Calculated properties

We ran r2SCAN on interstitial N at the metastable form of the coincidence interface of Al-terminated θ-CuAl2(001) with Ta-terminated WC-type TaN(0001) (one solute atom per 1.08 nm², matched at 3:15 surface cells, rotated by 15°, TaN strained by 0.1% and -3.7%) (remark: this method missed its lab check; an idealized interface, with no sites tried inside the TaN; the clean interface may be only metastable; it's nearly two separate defects in one place; may depend strongly on the coverage; the host has moments that may be an artifact; the conductor would break within itself first; the fracture surfaces are metastable) and found that its change in Griffith work of interfacial separation per solute atom (Rice-Wang, negative if embrittling), solute on the TaN fracture surface is -0.77 eV and its change in ideal work of separation per unit area on solute segregation, solute remaining on the TaN surface is -0.11 J m⁻².
When S at the Σ3 (112)[1-10] symmetric tilt grain boundary in bcc W (one solute atom per 0.74 nm²) is calculated with RPBE (remark: only its sign in r2SCAN was checked against measurements), the effect of solute on work of separation, per solute atom, Rice-Wang (positive = cohesion-enhancing, negative = embrittling), without solute rearrangement to other surface sites is -3.43 eV.
We ran RPBE on Si segregant at the coincidence interface between Cu(111) and β-Si3N4(0001) (1 solute per 0.50 nm², 9:1 surface unit cell match, twist angle 0°, Si3N4 strain -0.3% and -0.3%) (remark: the same calculation in r2SCAN missed its lab check; an idealized interface, with no sites tried inside the Si3N4; the fracture surfaces are metastable; the conductor would break within itself first; includes a transfer of charge that parted faces wouldn't have) and found that its change in Griffith work of interfacial separation per solute atom (Rice-Wang, negative if embrittling), solute on the Si3N4 fracture surface is -0.03 eV.
We ran r2SCAN on the Si→B substitution at the coincident-site-lattice interface of C54 TiSi2(001) and TiN(111) with N termination (solute density one per 1.38 nm², 7:19 coincidence cell, 4.2° rotation, TiN strained by -3.1% and -3.6%, cell setting with a shortest and c longest) (remark: this method missed its lab check; an idealized interface, with no sites tried inside the TiN; may depend strongly on the coverage; the host has moments that may be an artifact; the conductor would break within itself first; the fracture surfaces are metastable) and found that its change in Griffith work of interfacial separation per solute atom (Rice-Wang, negative if embrittling), solute on the TiSi2 fracture surface is -0.05 eV and its change in ideal work of separation per unit area on solute segregation, solute remaining on the TiSi2 surface is -0.01 J m⁻².
We ran r2SCAN on Zr at the Σ11 (113)[1-10] symmetric tilt grain boundary in fcc Rh (one solute atom per 0.84 nm²) (remark: only its sign was checked against measurements) and found that its Rice-Wang change in work of separation per solute atom, solute at its most stable site on either fracture surface (negative if embrittling) is -0.23 eV and its solute-induced change in work of separation, with the solute at its most stable site on either fracture surface is -0.04 J m⁻².
We ran PBEsol on the Ru(0001)/Ti(0001) coincidence interface with a solute Co atom (A = 1.01 nm² per solute, coincidence lattice of 16:13 surface meshes, azimuthal rotation 13.9°, Ti strained by 2.2% and 2.2%) (remark: the same calculation in r2SCAN missed its lab check; an idealized interface, with no sites tried inside the Ti; the conductor would break within itself first) and found that its Rice-Wang change in work of separation per solute atom, solute on the Ti fracture surface (negative if embrittling) is -0.14 eV.
When aluminum substituted on an Mo site at the coincidence interface of tetragonal MoSi2(110) with titanium(0001) (A = 0.71 nm² per solute, coincidence lattice of 4:9 surface meshes, azimuthal rotation 0.1°, Ti strained by 2.8% and 2.5%) is calculated with RPBE (remark: the same calculation in r2SCAN missed its lab check; an idealized interface, with no sites tried inside the Ti; the conductor would break within itself first), the Rice-Wang change in work of separation per solute atom, solute on the Ti fracture surface (negative if embrittling) is 0.51 eV.
We ran PBEsol on Sn at the Ru(0001)/TiN(111) coincidence interface with Ti-terminated TiN (1 solute per 1.01 nm², 16:13 surface unit cell match, twist angle 13.9°, TiN strain 0.3% and 0.3%) (remark: the same calculation in r2SCAN missed its lab check; an idealized interface, with no sites tried inside the TiN; the conductor would break within itself first) and found that its change in Griffith work of interfacial separation per solute atom (Rice-Wang, negative if embrittling), solute on the TiN fracture surface is -0.86 eV.